First-principles data

Task: estimate the MACE-MPA-0+D3(BJ) (machine-learned potential) result for ordered W0.5Mo0.5Se2 (space group Pmmn) (+1% strain along [010], no Poisson relaxation).
Answer: energy relative to the unstrained cell 0.443 meV/atom and uniaxial stress, positive in tension 0.640 GPa

Experiment gives RbF (NaCl structure, Fm-3m) a Young's modulus of 33.35 GPa (polycrystal, 298 K, Voigt-Reuss-Hill average of single-crystal constants, from single-crystal elastic constants). Experiment gives RbF (rock salt, Fm-3m) a Poisson's ratio of 0.303 (single crystal, 300 K, Hill average from single-crystal constants, ultrasonic pulse), a longitudinal speed of sound of 3.42 km/s (polycrystal) and a transverse speed of sound of 1.82 km/s (polycrystal). Experiment gives RbF (rocksalt, Fm-3m) a shear modulus of 13 GPa.
Task: estimate the MACE-MPA-0 (machine-learned potential) result for RbF (rubidium fluoride) (space group P63/mmc).
Answer: shear modulus (Hill average) 5.09 GPa, Young's modulus (Hill average) 14.28 GPa, energy relative to the rocksalt structure 36.10 meV/atom, Poisson's ratio (Hill average) 0.402, longitudinal speed of sound in a polycrystal 3.163 km/s and transverse speed of sound in a polycrystal 1.279 km/s

Q: What does HSE06@PBE give for CsPbI3 (space group I4/mcm) (+3.6% uniaxial strain along [100], other dimensions held)?
A: The calculated band gap is 1.9 eV.

Q: What does SevenNet-0 (machine-learned potential) give for In2GaAlP2As2 (space group Pm)?
A: The volume is 25 Å³ per atom.

Task: estimate the r2SCAN result for MgO3V (space group Cmcm).
Answer: lattice constant a 5.247 Å, lattice constant b 10.11 Å, lattice constant c 5.225 Å, density 2.953 g/cm³ and mean distance to the nearest neighbour 1.827 Å

Task: estimate the LDA result for CuGeS5Sb2 (space group P3m1) (+1% isotropic strain within the (0001) plane).
Answer: density of states within about 0.2 eV of the Fermi level 0.471 states/eV per atom, energy relative to the unstrained cell 1.484 meV/atom and mean in-plane stress, positive in tension 1.165 GPa

Q: What does LDA give for ordered ZnS0.5Se0.5 (space group P3m1) (+1.5% isotropic strain within the (0001) plane) (remark: without LO-TO splitting)?
A: The highest zone-center phonon frequency is 309 cm⁻¹.

Q: What does MACE-MPA-0 (machine-learned potential) give for Li8O6W (space group R-3) (-1.5% isotropic strain within the (0001) plane)?
A: The energy relative to the unstrained cell is 2.712 meV/atom and the mean in-plane stress, positive in tension is -3.232 GPa.